DFT results

PET-OMAD-S (machine-learned potential) run on TiWCN [Pmn2₁] finished: E_f = -0.80 eV atom⁻¹
DFT-r2SCAN run on ordered Sc₀.₇₅Al₀.₂₅N [Pm3̄m] finished: volume per atom = 10.8 A^3/atom